Computed values

1. Cu [Fm$\bar{3}$m], Mo_Cu + B_i defect complex, supercell, N$_{sites}$ = 108: PBEsol on rescaled r2SCAN geometries (remark: not checked against measurements; the lone B has another site of nearly the same energy) E$_{bind}$ for the most energetically favourable geometry found (positive if bound) 0.604 eV
2. Sr adatom on a free-standing 1H-WS$_{2}$ monolayer with a V_S2 column vacancy (top and bottom S of the same column missing): r2SCAN+rVV10 (remark: this method missed its lab check) adsorption energy at the most stable site, relative to the isolated atom (positive = bound) 3.59 eV, saddle-point energy for passing through, measured from the free-atom limit 4.91 eV, relative energy of the deepest site (zero: Sr atom in its bulk) -1.61 eV, energy relative to bulk Sr at the transition state for passing through 6.88 eV, energy relative to an adatom on the pristine sheet at its deepest site -2.34 eV, transition-state energy of through-layer migration, adatom on the pristine layer as reference 6.16 eV
3. lone Ga atom on a free-standing graphene membrane with a divacancy, 4 of its perimeter carbon atoms being replaced by N: rev-vdW-DF2 on r2SCAN+rVV10 geometries (remark: the same calculation in r2SCAN+rVV10 missed its lab check) adsorption energy at the most stable site, relative to the isolated atom (positive = bound) 4.79 eV, energy relative to an adatom on the pristine sheet at its deepest site -3.77 eV
4. one B atom on free-standing monolayer h-BN with a divacancy: r2SCAN+rVV10 (remark: barely checked against measurements) adsorption energy at the most favorable site (isolated-atom reference, positive if exothermic) 10.38 eV, energy relative to an adatom on the pristine sheet (at its deepest site) -9.74 eV
5. Co [Fm$\bar{3}$m], Mn–Mn solute pair (both atoms on Co lattice sites), 108-site supercell, 2.60 Å apart, on lattice sites 2.48 Å apart, sharing 4 host neighbours, parallel moments: r²SCAN (remark: this method missed its lab check on indium's pairs in Cu and Ag; r2SCAN overstates cobalt's moment) E$_{b}$ (positive if bound) -0.071 eV
6. one Fe atom on free-standing graphene with a 21.8° tilt boundary of pentagons and heptagons: RPBE on r2SCAN+rVV10 geometries (remark: the same calculation in r2SCAN+rVV10 missed its lab check) adsorption energy at the most stable site, relative to the isolated atom (positive = bound) 0.61 eV, saddle-point energy for passing through, measured from the free-atom limit 3.13 eV, energy relative to an adatom on the pristine sheet at its deepest site -0.63 eV, transition-state energy of through-layer migration, adatom on the pristine layer as reference 3.10 eV
7. one Cr atom on a free-standing pristine WS$_{2}$ monolayer with the trigonal prismatic 1H structure: RPBE on r2SCAN+rVV10 geometries (remark: the same calculation in r2SCAN+rVV10 missed its lab check) adsorption energy at the most stable site, relative to the isolated atom (positive = bound) 0.54 eV, saddle-point energy for passing through, measured from the free-atom limit 2.77 eV
8. one In atom on a free-standing trigonal-prismatic (1H) TaS$_{2}$ monolayer missing one S atom from its upper face: RPBE on rev-vdW-DF2 geometries (remark: the same calculation in r2SCAN+rVV10 missed its lab check; a site away from the opening is lower) adsorption energy at the most stable site, relative to the isolated atom (positive = bound) 2.17 eV, energy relative to an adatom on the pristine sheet at its deepest site 0.40 eV